atomic H adsorbed on Rh(111) precovered with 2.5 (Cp) per nm², 1.57 nm² cell | optB88-vdW//rev-vdW-DF2 (remark: the same calculation in rev-vdW-DF2 missed its lab check on clean surfaces) | formation energy relative to H2(g) -0.39 eV
CH3C(C)C(C)CH3* → CH3C(C)CCH3* + C* on Ru(0001) | RPBE//rev-vdW-DF2 (remark: not checked against measurements) | surface reaction energy ΔE, each adsorbate in its own cell 0.53 eV
In_W in free-standing monolayer 2H-WSe2 | rev-vdW-DF2 (remark: such values missed their lab check) | trap level E_t − E_v (+/0) -0.07 eV | trap depth E_c − E_t (+/0) 1.67 eV | position of the +1/0 defect transition level relative to E_vac -5.38 eV | trap level E_t − E_v (0/-) 0.91 eV | trap depth E_c − E_t (0/-) 0.69 eV | position of the 0/-1 defect transition level relative to E_vac -4.41 eV
CoCp(CO)2 adsorbed on bare α-quartz SiO2(0001), closed by siloxane bridges, coverage 0.70 per nm², intact | ωB97M-V//r2SCAN+rVV10 (remark: not checked against measurements) | adsorption energy, defined as E(adsorbate/surface) − E(surface) − E(free adsorbate) -0.56 eV